Within RS-DDH, Zn substituting for Tl in TlTaF6 (space group R-3) (1 in 4) is found to have a calculated energy of the lowest unoccupied state relative to the highest occupied state of 4.197 eV, a total spin magnetic moment of the cell of 1 μ_B and a highest spin moment of any atom of 0.432 μ_B. Rh$_{2}$Pt$_{3}$ (space group I4/mmm) was studied in DFT-LDA, where its calculated band-gap energy equals 0.00 eV. A neutral aluminum monovacancy in Sr$_{3}$Ga$_{3}$Al$_{2}$ (space group P2$_{1}$/m) (cell size N$_{atoms}$ = 32) was studied in r²SCAN, where its average DOS within approximately ±0.4 eV of the Fermi level equals 0.420 states/eV per atom. Within MS-B86bl, a neutral Cu vacancy in ScHf2NiCu2Al3 (space group Amm2) (36-atom cell) is found to have an average DOS within approximately ±0.4 eV of the Fermi level of 0.594 states/eV per atom. Within r²SCAN, Mn substituting for Cu (site 2 of 2) in Rb2Cu2TiTe4 (space group C222) (1 in 8) is found to have a total spin magnetic moment of the cell of 4 μ_B and a highest spin moment of any atom of 4.176 μ_B. Within r²SCAN, a neutral Sn-on-Cu antisite in Ag2CuSnTe4 (space group I-42m) (32-atom cell, from the pure elements) is found to have a formation enthalpy of 0.17 eV. A sheet of Ta$_{7}$Se$_{12}$ (space group C2/m) (2-layer stack) was studied in rVV10, where its cleavage energy equals 0.50 J/m². La$_{5}$InSc$_{2}$O$_{12}$ (space group P1) was studied in r²SCAN, where its calculated band-gap energy equals 3.91 eV. SrPdIn$_{4}$ (space group P2$_{1}$/m) was studied in HSE, where its average DOS within approximately ±0.4 eV of the Fermi level equals 0.332 states/eV per atom. Within HSE, the (11-20) surface of Ta2NbWC2 (space group P3m1) (6.2 Å film) is found to have a calculated band-gap energy of 0.00 eV. Pt$_{2}$PdNi$_{6}$(100) (space group P4$_{2}$/mnm) (3.8 Å slab) was studied in GGA-PBEsol, where its calculated band-gap energy equals 0.00 eV. A (110) film of HgZnS$_{2}$ (roughly 8 angstroms thick, using the ordered phase's crystallographic axes, outermost sulfur atoms replaced by selenium) was studied in vdW-DF2, where its E$_{vac}$ − E$_{CBM}$ equals 4.69 eV.